DFT results

* elementary step SiCl₄* → SiCl₃* + Cl* on CoSi₂(111) (Si termination) with CO pre-adsorbed at 3.6 per nm², 1.12 nm² cell: harmonic transition-state theory on r2SCAN+rVV10//rev-vdW-DF2 (remark: the same calculation in rev-vdW-DF2 missed its lab check on clean surfaces' barriers; may be too fast, as any rise to the separated fragments isn't counted) log10 of the forward rate constant in s⁻¹ at 200 °C -2.5, log10 of the forward rate constant in s⁻¹ at 300 °C 0.2, log10 of the forward rate constant in s⁻¹ at 400 °C 2.0, log10 of the unblocked reaction probability per gas-surface encounter at 300 °C (no blocking by the layer) -11.6